Simulation summary

r2SCAN meta-GGA run on orthorhombic Ta3B4 (Immm), Pb(Ta) defect (7-fold site), 1/15 substitution finished: substitution energy = 7.4 eV
rMS-RPBEl run on Ruddlesden–Popper NaPrTiO4 finished: density of states within about 0.4 eV of the Fermi level = 0.462 states/eV per atom, spin polarisation near the Fermi level = 99.23 %, largest spin moment on one atom = 1.882 μB
r2SCAN meta-GGA run on rhombohedral Ag6Al (R-3), neutral V(Al) defect, 28 atoms/cell finished: mean outward shift of the defect site's first shell of neighbours = -0.007 Å, largest shift of a host atom = 0.018 Å
HSEsol run on tetragonal V2Ru3 (I4/mmm), neutral Va(V) defect, 25 atoms/cell finished: density of states within about 0.4 eV of the Fermi level = 0.411 states/eV per atom
MACE-MPA-0 (machine-learned potential) run on monoclinic La8RuIrPt2 (P2/m), Ag(Pt) defect, 1/8 substitution finished: substitution energy = 2.4 eV
HISS run on InAlSe2 (C2/c) finished: calculated band gap = 1.0 eV
r2SCAN meta-GGA run on hexagonal BaCaS2 (P63/mmc), (11-20) face, 4.2 Å slab finished: electron affinity = 1.3 eV
MACE-MPA-0 (machine-learned potential) run on monoclinic Sn3Ge4 (Cm), neutral V(Ge) defect (site 2 of 8), tin-rich, 42 atoms/cell finished: formation energy = 0.7 eV
DFT (PBEsol) run on tetragonal Zr2Pt2GaSb (I-42d), (110) face, 6.6 Å slab finished: work function = 4.1 eV
HSE06 hybrid DFT run on tetragonal La2Pd3AuP4 (P-4m2), neutral Au(Pd) defect (4-fold site), 40-atom host supercell, chemical potentials taken from the elemental phases (remark: doubtful: it includes the strain energy of another functional's geometry) finished: formation energy = 1.1 eV
DFT (PBEsol) run on GdPtP (P-6m2) finished: volume = 19 Å³ per atom
r2SCAN+rVV10 run on orthorhombic SnGe2 (Imma) finished: density of states within about 0.2 eV of the Fermi level = 0.052 states/eV per atom
DFT (PBEsol) run on tetragonal Nb5Pd2 (I4/mmm), (100) face, 6.6 Å slab finished: work function = 3.9 eV
r2SCAN meta-GGA run on CdHgS2 (P3m1), (11-20) surface, 10.4 Å film finished: calculated band gap = 1.6 eV
WC run on hexagonal YTlSeTe (P-6m2) (remark: doubtful: it includes the strain energy of another functional's geometry) finished: formation energy = -1.2 eV per atom
HISS run on tetragonal HfNi6Sb (P4/mmm) finished: density of states within about 0.4 eV of the Fermi level = 0.324 states/eV per atom